1. Mo(N(CH3)2)4* → Mo(CH3NCH2)(N(CH3)2)3* + H* on C-precovered Mo(110) (9.1 C/nm²), supercell area of 1.75 nm²: r²SCAN+rVV10//rev-vdW-DF2 (remark: this method puts whole depositions too far uphill; the surface itself rearranges; the layer rearranges into a lower form than its reference; it may split as it lands; the layer has a lower arrangement that the search missed; may include a further rebuilding of the surface) ΔE_r (each adsorbed species calculated separately) -0.53 eV
2. elementary step CH3* + O* → CH2* + OH* on Ru(0001): r²SCAN+rVV10//rev-vdW-DF2 (remark: not checked against measurements) ΔE_r (each adsorbed species calculated separately) 0.57 eV
3. CH2C(C)NH2(ads) → CHC(C)NH2(ads) + H(ads) on the Co(0001) surface: RPBE//rev-vdW-DF2 (remark: not checked against measurements) ΔE_r (each adsorbed species calculated separately) -0.03 eV
4. OH-terminated amorphous SiO2 (4.1 OH nm⁻²), reaction O-H* + Mo(NtBu)2(NMe2)2 → O-Mo(NtBu)2(NMe2)* + HNMe2 (Mo(NtBu)2(NMe2)2 = bis(tert-butylimido)bis(dimethylamido)molybdenum) at a full inhibitor layer of bis(dimethylamino)dimethylsilane (bound by SiMe2(NMe2)2 + H* → SiC4H12N* + C2H7N; 2.1 per nm²), less one molecule per cell,, surface cell area 1.45 nm²: rev-vdW-DF2//r²SCAN+rVV10 (remark: not checked against measurements; one patch of a glass that a learned potential made; the reference layer relaxed to a lower form; the slab has a lower form) reaction energy from the separated reactants to the adsorbed products -0.99 eV, reaction energy including product desorption, relative to the separated reactants -0.57 eV